According to rev-vdW-DF2, BN (No. 42) (+4.5% biaxial strain in the (010) plane, other dimensions held) has a mean distance to the nearest neighbour of 1.515 Å, a shortest distance from N to its first shell of neighbours of 1.515 Å and a longest distance from N to its first shell of neighbours of 1.516 Å. According to GGA-PBE, Sc2MnS4Cl2 (No. 139) (+0.75% shear strain between [110] and [001]) has a mean distance to the nearest neighbour of 2.392 Å, a shortest distance from S to its first shell of neighbours of 2.289 Å and a longest distance from S to its first shell of neighbours of 2.532 Å. At the GGA-PBE level, V2HF (No. 115) (on the lattice of Ti2HF) shows a mean distance to the nearest neighbour of 1.872 Å and a mean distance from the V site to its 2 nearest neighbours of 1.737 Å. At the GGA-PBEsol level, In3GaPSb3 (No. 25) (on the lattice of In3GaAsSb3) shows a mean distance to the nearest neighbour of 2.697 Å and a mean distance from the P site to its 4 nearest neighbours of 2.631 Å.